Calculated properties

DFT-r2SCAN gives Ag<sub>3</sub>Bi<sub>2</sub>SbSe<sub>6</sub> (P-3m1, trigonal) (+2.4% shear strain between [1-100] and [0001]) a calculated smallest direct gap of 0.714 eV. DFT-r2SCAN gives rock-salt VC (+2% biaxial strain in the (001) plane) (remark: without LO-TO splitting) a highest zone-center phonon of 558 cm⁻¹. AM05 gives MoSiC<sub>2</sub> (P-4m2, tetragonal) a volume of 12 Å³ per atom. Stillinger-Weber (force field) predicts that HgZn<sub>3</sub>S<sub>3</sub>Se (P3m1, trigonal) has a volume of 22 Å³ per atom.